First-principles data

compound & space group & case & functional & remark & result \\
\hline
Ca4S7SeSn2 & Pm & - & DFT-PBEsol & without LO-TO splitting & highest zone-center phonon 320 cm⁻¹ \\
Co2Sb2Ta & P-3m1 & - & DFT-PBEsol & without LO-TO splitting & highest zone-center phonon 236 cm⁻¹ \\
ordered LaP0.5Sb0.5 & P4/mmm & in the unit cell of La2AsSb & r²SCAN+rVV10 & - & density of states within about 0.2 eV of the Fermi level 0.054 states/eV per atom \\
Cd3Zn2Se2Te3 & Imm2 & - & DFT-r2SCAN & - & calculated band gap 1.08 eV \\
GeHg2Te4 & I-4 & - & MACE-MPA-0+D3(BJ) (machine-learned potential) & - & shear modulus (Hill average) 13.04 GPa; Young's modulus (Hill average) 33.87 GPa; elastic constant C11 39.79 GPa; elastic constant C12 26.25 GPa; elastic constant C13 22.21 GPa; elastic constant C33 34.07 GPa \\
Ta4CuIrAl4 & Amm2 & - & HSE12 & - & calculated band gap 0.00 eV \\
FeRbS2 & C2/c & - & DFT-r2SCAN & - & magnetic moment 0.00 μB per atom \\
Gd3KNa2S6 & C2/m & - & SevenNet-0 (machine-learned potential) & - & volume 24.9 Å³ per atom \\